{"formula": "CHC(a) → C2(a) + H(a) on the Ru(0001) surface with a preadsorbed nitrogen density of 5.9 atoms/nm²", "case": "slab cell with a surface area of 1.02 nm²", "xc": "r2SCAN+rVV10//rev-vdW-DF2", "remark": "not checked against measurements; the layer rearranges into a higher form than its reference, and a lower one may exist", "reaction energy relative to isolated adsorbed species, without coadsorbate interactions [eV]": 0.65}